PdNiIn₃ (P3m1, no. 156), (112̄0) face, d_slab = 4.4 Å by GGA-PBE -> electron work function 4.10 eV
TiNbAlC (P3̄m1, no. 164) by PET-OMat-S (machine-learned potential) -> atomic volume 14.4 Å3/atom
Ga₈Te₂Se₃S₃ (P3m1, no. 156), substitutional Si impurity at the Ga site (site 2 of 8), sublattice concentration 1/24 by DFT-LDA (remark: doubtful) -> net μ_spin per cell 0.243 μB, maximum local spin moment 0.036 μB
Ge2SSe (P21/m) by DFT-LDA -> reciprocal of the direction-averaged inverse hole effective mass 0.466 m₀
chalcopyrite ZnSnAs₂ (I4̄2d, no. 122), (110) face, d_slab = 4.1 Å by SCAN -> calculated E_g^dir 1.383 eV [lab value: bulk ZnSnAs2 (chalcopyrite, I-42d): band gap = 0.73 eV (300 K)]
SrCu2O3 (Cmmm), (100) surface, 3.9 Å film by GGA-PBEsol -> E_vac − E_CBM 4.48 eV
MoSeTe (P-3m1), sheet, 1 layer by DFT-LDA (remark: doubtful: it includes the strain energy of another functional's geometry) -> E_form -0.44 eV per atom
NaBiF₂Cl₂ (P4mm, no. 99) by DFT-LDA -> calculated width of the largest electronic gap close to E_F 2.502 eV, calculated energy gap between occupied and unoccupied states 2.502 eV
ordered In₀.₂₅Ga₀.₇₅Sb (R3m, no. 160), (112̄0) face, d_slab = 11.2 Å by PBE0 -> E_vac − E_CBM 3.57 eV
α-cristobalite SiO2 (P41212), (001) surface, 7.1 Å film by SevenNet-0 (machine-learned potential) -> surface energy σ 1.90 J m-2 [lab value: SiO2 (amorphous): mean surface energy = 0.26 J/m² (296 K, total surface energy, anhydrous, heat of solution)]
θ-Al₂O₃, (100) face, d_slab = 17.2 Å by GGA-PBEsol -> IP 6.86 eV
Ge₂Si₅ (Imm2, no. 44), substitutional C impurity at the Ge site (site 4 of 4), sublattice concentration 1/8 by MS2 -> calculated width of the largest electronic gap close to E_F 0.422 eV, calculated energy gap between occupied and unoccupied states 0.422 eV